First-principles data

DFT (LDA) gives wurtzite-type ZnO with beryllium substituted on 25% of the cation sites ((0001) film at 0% biaxial strain, one quasi-random Zn36Be12O48 cell, uniform polarization reversal through the layered hexagonal structure) (remark: not checked against measurements) a ΔE_sw (switching barrier) of 257.5 meV per formula unit, an end-point energy difference of the switching path (final minus initial) at fixed dopant arrangement of -2.7 meV per formula unit and a P_s = ΔP/2 along the c axis of 95.4 μC/cm2.
DFT-r2SCAN predicts that an In atom (bonded to 6 O; 3.81 Å from the defect) at interstitial H (charge -1; as H on metal; nearest metals In at 1.8 Å, Ga at 2.3 Å, In at 2.9 Å, In at 2.9 Å and In at 3.7 Å) in amorphous multicomponent oxide with In, Ga and Zn cations in a mole ratio of 10:1:1 (remark: not checked against measurements; a learned potential made the glass; usually not the lowest form at this charge; without the cell's charged background, about 0.2 eV higher per unit of positive charge; with the core hole its sign may differ) has an initial-state In 1s core-level binding energy shift relative to the In average in the defect-free film of -0.51 eV and an initial-state contribution to the In 1s binding energy shift, referenced to the same atom with no defect present of -0.03 eV.
r2SCAN on HSE06 geometries predicts that the Al_Zr–Cl_O center in m-ZrO2 (charge -1, spin 1/2, on the O site with 3 Zr at a mean 2.09 Å, about C1 symmetry, nucleus: Al with 5 O at 1.82 to 2.03 Å and 1 Cl at 2.33 Å, part of the defect, 4.64 Å from the atom with the most spin) (remark: the sign means little, as η is near 1) has a ²⁷Al quadrupolar coupling constant of -3.93 MHz.
RPBE on r2SCAN+rVV10 geometries gives a shorted capacitor of wurtzite Al0.86B0.14N (0001) between Ir(111) electrodes (8 cation planes thick, ordered alloy with zigzag chains of the rarer cation, fcc Ir strained to fit the film, abrupt single-domain model) (remark: the same calculation in HSE06 missed its lab check) a Φ_n (P pointing away from the interface) of 3.11 eV, an n-type SBH (polarization into the interface) of 2.49 eV, a p-type SBH (polarization away from the interface) of 1.37 eV and a hole Schottky barrier height with polarization pointing toward the interface of 1.99 eV.
ωB97M-V//r2SCAN+rVV10 gives XeF2 adsorbed on the clean In0.5Ga0.5As(110) surface (coverage 0.69 per nm², reacted: split into Xe (unbound), F (on Ga) and F (on As), 2 Xe-F bonds opened) (remark: the same calculation in r2SCAN+rVV10 missed its lab check; the alloy is an ordered stand-in; other products may be lower) a reactive chemisorption energy, gas-phase reference (negative = exothermic) of -5.39 eV.
ωB97X-D3(BJ) predicts that an intermediate of the gas-phase ligand exchange AlF3 + Ga(CH3)3 → Al(CH3)F2 + Ga(CH3)2F (singlet, with both the old and the new bonds) has a d(Al–F) for the bond broken by the reaction of 1.75 angstrom, a bond order (Mayer) of the Al–F bond broken on going from reactants to products of 0.74, a d(Ga–C) for the bond broken by the reaction of 2.22 angstrom, a bond order (Mayer) of the Ga–C bond broken on going from reactants to products of 0.49, an Al–C separation for the bond created by the reaction of 2.06 angstrom and a Mayer bond order for the aluminum–carbon bond established in the course of the reaction of 0.70.
PBEsol ΔSCF on r2SCAN+rVV10 geometries gives an F atom (in F3Si; bonded to Si; one of 2 alike) of reacted SiF4 (split into F3Si (on Hf and O) and F (on Hf)) on fluorinated m-HfO2(001) with 7.6 bridging F/nm² (coverage 0.95 per nm²) (remark: not checked against measurements; one of several forms of this termination; the surface is metastable, as it has a lower form; other products may be lower) a F 1s XPS chemical shift referenced to the F atom bonded to Si in the free SiF4 molecule of -1.35 eV.
ωB97M-V//r2SCAN+rVV10 predicts that the reaction Sc* + BCl3(g) → [1 B in Sc's place]* + ScCl3(g) at a top Sc atom (originally bonded to 5 O) on clean bixbyite Sc2O3(111) (1.67 nm² cell) (remark: not checked against measurements) has an energy of reaction for the conversion of 1.39 eV.
r2SCAN+rVV10 gives H-capped Ge(111) (H:Ge = 1:1 in the top layer) carrying 1.6 adsorbed O per nm² (1.25 nm² cell) (remark: from a provisional projection) a mean ICOHP of the intact Ge–Ge back bonds before modification, for surface Ge bonded to 1 O of the added atoms of -5.29 eV and a mean ICOHP of the intact Ge–Ge back bonds after modification, for surface Ge bonded to 1 added O of -5.32 eV.
r2SCAN molecular dynamics predicts that one impact of a neutral 50 eV Kr atom on p(2×2) asymmetric-dimer model of clean Si(100) (incident along the normal, aimed at a point 0.1 Å from the highest Si atom, on a line that passes 0.10 Å from Si at the top and 1.82 Å from Si 1.4 Å below the top, slab at 0 K) (remark: the slab is thin for this impact; one trajectory, not a mean) has a max. Kr depth relative to the highest host atom (positive below, negative above) of 4.40 angstrom.
HSE06+D3(BJ)//r2SCAN+rVV10 predicts that Zn_1 on monolayer WSe2 (remark: the same calculation in r2SCAN+rVV10 missed its lab check on metal adatoms) has a ΔE_ads from the free atom (negative = exothermic) of -0.428 eV.
DFT-r2SCAN predicts that one additional O atom incorporated in an amorphous Ti47N33O20 matrix (mean over cells) (remark: not checked against measurements; a cell of the glass isn't fully settled; the settled glass's own saddles weren't calculated, which makes the barrier unsure; one hop may have a higher saddle; an unconverged hop may be higher; exchange with the host's own atoms wasn't searched, and may be easier; a learned potential made the glass) has a zero-point correction to the activation energy of permeation (from triplet O2 gas) of 0.01 eV.
RPBE//rev-vdW-DF2 predicts that CH3CH(CH2)CH3(ads) → CH3C(CH2)CH3(ads) + H(ads) on Al/Cu-terminated η2-CuAl(001) in the b < c < a axis setting (remark: the barrier may be too low, as DFT didn't follow the whole path) has an E_a from the adsorbed reactant of 1.05 eV.
DFT-r2SCAN gives vacancy-mediated beryllium diffusion in Ru2Al3 [I4/mmm] (on Ru's site, paired with a vacancy of Ru) a magnetic moment of Be in the lowest-energy state of 0 μ_B, a ground-state relaxation volume of -2.1 Å^3, a shortest Be-Al distance in the lowest-energy state of 2.53 angstrom and a shortest Be-Ru distance in the lowest-energy state of 2.69 angstrom.
DFT-r2SCAN predicts that an As dangling bond, one As, one Ga and one In backbond, near the Al2O3/In0.5Ga0.5As(001) interface with As-terminated In0.5Ga0.5As (1.4 Å into the In0.5Ga0.5As from interface 2, the lower As-terminated (001) face of In0.5Ga0.5As against Al2O3, total charge 0, reaction: among the atoms of As-H + HF, a step that breaks As-H, As-H and Al-F and forms As-F and H-H) (remark: one path at one site in one model; a more direct path may be much lower; the end is hardly a minimum; more than one step, with one saddle converged; only H's modes are counted, with one too many at the saddle; not checked against measurements) has a ZPE correction to the forward barrier (H) of -0.044 eV, a ZPE correction to E_a,fwd with D in place of H of -0.031 eV, a ZPE correction to the reverse activation energy (H) of 0.000 eV, a ZPE correction to the reverse activation energy (D) of 0.000 eV, a ZPE correction to the reaction energy (H) of -0.044 eV and a ΔZPE of reaction for D of -0.031 eV.
PBEsol on rescaled r2SCAN geometries gives I_i in NiAl [Pm-3m] (another low site, I takes a site of Al and pushes that atom out, I next to 8 Ni and 7 Al, one Al atom moved from its own site to a site of Ni, host Ni displaced off the lattice sites, 0.19 Å from the nearest ideal Al site) (remark: not checked against measurements; the lowest interstitial has a host atom off its site, which may take a high barrier to reach; the small cell strains the interstitial, raising its energy) an energy relative to r2SCAN's most stable site (I next to 9 Ni and 6 Al, one Al atom moved onto a site of Ni, host Ni displaced off the lattice sites), without zero-point energy of 0.13 eV.